Na2LaAlS4 (space group I-42m, No. 121) | DFT (r2SCAN) | TDDFT reflectance at 58.4 nm: 3.8 % | TDDFT reflectance at 30.4 nm: 0.23 % | 1/α at 58.4 nm (TDDFT): 17.5 nm | 1/α at 30.4 nm (TDDFT): 81.9 nm
LiAlSiS4 (space group I-4, No. 82) | DFT (r2SCAN) | TDDFT reflectance at 58.4 nm: 9.1 % | TDDFT reflectance at 30.4 nm: 0.20 % | 1/α at 58.4 nm (TDDFT): 21.7 nm | 1/α at 30.4 nm (TDDFT): 389.5 nm | absorption length ratio L_abs(30.4 nm)/L_abs(58.4 nm): 17.9
Re3Ru4Pt (space group P-6m2) | DFT (r2SCAN) | TDDFT reflectance at 58.4 nm: 36.6 % | TDDFT reflectance at 30.4 nm: 0.85 % | 1/α at 58.4 nm (TDDFT): 3.8 nm | 1/α at 30.4 nm (TDDFT): 20.6 nm
Mo2Os7C (space group P-6m2) | DFT (r2SCAN) | TDDFT reflectance at 58.4 nm: 41.7 % | TDDFT reflectance at 30.4 nm: 1.4 % | 1/α at 58.4 nm (TDDFT): 3.8 nm | 1/α at 30.4 nm (TDDFT): 14.9 nm